Task: estimate the PET-OMAD-S (machine-learned potential) result for Hf₂TiPt₉ in P3̄m1 (-2.25% biaxial strain parallel to (0001)).
Answer: atomic volume 15.0 Å³ per atom

Q: What does HISS give for TaPt₂Se₂S₃Te in Cm?
A: The calculated VBM–CBM gap is 0.00 eV.

Task: estimate the WC result for MgCdO₂ in R3̄m.
Answer: calculated Eg^dir 1.811 eV

Q: What does DFT (r2SCAN) give for Na3YO3 in Pm-3m?
A: The average electron effective mass is 0.42 m_e.

Q: What does DFT (LDA) give for Ir₂CrGaO₈ in Immm?
A: The N(E) within ~0.4 eV of EF is 0.412 states/eV per atom, the spin polarization around the Fermi energy is 10.43 % and the largest single-site spin moment (m_max) is 1.840 μB.

Q: What does BLYP give for TiSi₄C₅ in I4̄?
A: The average electron effective mass is 1.15 m_e.

Q: What does DFT (PBEsol) give for Fe₃SnAl₂ in P4/mmm?
A: The atomic volume is 12.5 Å³ per atom.

Q: What does DFT (PBEsol) give for SnNiSb in F-43m?
A: The lowest zone-center optical phonon frequency (negative if imaginary) is 125.6 cm^-1.

Task: estimate the optB88-vdW result for Cd4HgS5 in I-4m2.
Answer: calculated VBM–CBM gap 0.55 eV

Task: estimate the SevenNet-l3i5 (machine-learned potential) result for ScAlIn in F4̄3m.
Answer: shear modulus (VRH average) 19.61 GPa, Young's modulus E in the Hill approximation 53.99 GPa, elastic stiffness constant C11 98.08 GPa, elastic stiffness constant C12 60.43 GPa, elastic stiffness constant C44 20.15 GPa and polycrystalline Poisson's ratio ν (Hill average) 0.377

Q: What does vdW-DF3-opt2 give for MgCdPd3Si in R3m (-0.8% uniaxial strain along [1-100])?
A: The atomic volume is 16.2 Å³ per atom.

Task: estimate the DFT (PBEsol) result for LaNiGe₃ in Fmm2.
Answer: N(E) within ~0.4 eV of EF 0.281 states/eV per atom

Q: What does DFT (PBEsol) give for Sr₂La₂Ag₂SeS₅ in Cm?
A: The average electron effective mass is 0.45 m_e.

Q: What does rVV10 give for Sn₂PtWS₃Se₅ in Pm?
A: The enthalpy of formation is -0.36 eV atom⁻¹.

Task: estimate the LC-ωPBE result for Cs₂PdF₃Cl in Amm2.
Answer: calculated VBM–CBM gap 9.85 eV

Q: What does DFT (PBEsol) give for Pt₃Pd₃Ag₃In₂Si in Cmm2?
A: The lowest zone-center optical phonon frequency (negative if imaginary) is 20.44 cm^-1.

Task: estimate the DFT (r2SCAN) result for SiC₂N₄ in Pn3̄m.
Answer: atomic volume 20.9 Å³ per atom

Task: estimate the DFT (r2SCAN) result for Rb₄ZnP₂ in R3̄m.
Answer: volumetric mass density 2.896 g/cm³, mean distance to the closest neighbouring atom 2.919 Å, cell parameter a 5.895 Å, length of lattice vector c 26.82 Å and average nearest-neighbor distance at the 2-coordinate Zn site 2.198 Å

Q: What does DFT (r2SCAN) give for YNiAuZn in R3m (+0.75% biaxial strain parallel to (0001)) (remark: without LO-TO splitting)?
A: The highest optical phonon frequency at Γ is 209 cm^-1.

Task: estimate the DFT (PBEsol) result for Ba2MnZn2As2O2 in I4/mmm (+1% biaxial strain in the (001) plane).
Answer: N(E) within ~0.2 eV of EF 0.286 states/eV per atom, spin polarization around the Fermi energy -67.64 %, largest single-site spin moment (m_max) 3.951 μB, ΔE vs. the undeformed cell 0.347 meV per atom and mean in-plane normal stress in the tension-positive convention 0.735 GPa

Q: What does DFT (r2SCAN) give for B19 WIr in Pmma (-0.75% biaxial strain parallel to (100))?
A: The longest Ir–neighbour distance in the first coordination sphere is 2.808 Å and the strain perpendicular to the (100) plane is 0.463 %.

Q: What does hybrid DFT (HSE06) give for MgZn3SSe3 in Pmm2?
A: The calculated VBM–CBM gap is 2.80 eV.

Task: estimate the r2SCAN-L result for Pb2SnS2Te in P-3m1 (at 2 GPa).
Answer: atomic volume 27.6 Å³ per atom

Q: What does revTPSS give for Mg4PdSn in I422 (on the lattice of Mg4PdAl)?
A: The N(E) within ~0.2 eV of EF is 0.407 states/eV per atom.